Computed values

compound	system	functional	result
H-covered GaN(0001)	neutral In atom on Ga's site, H on three top atoms in four, 1.05 nm² cell	r²SCAN+rVV10	mean length of the In atom's bonds to the host (in the top atomic layer (a covered site)) 2.17 Å; mean length of the In atom's bonds to the host (in the top atomic layer (a threefold site)) 2.07 Å; mean length of the In atom's bonds to the host (in the third atomic layer) 2.11 Å; mean length of the In atom's bonds to the host (in the fifth atomic layer) 2.11 Å
H-covered Si(001)-2×1, strained by +3.0% in its plane	neutral In atom on Si's site, 2.51 nm² cell	r²SCAN+rVV10	mean length of the In atom's bonds to the host (in the sixth atomic layer) 2.56 Å; mean length of the In atom's bonds to the host (in the ninth atomic layer) 2.55 Å; mean length of the In atom's bonds to the host (in the top atomic layer, without that site's H) 2.58 Å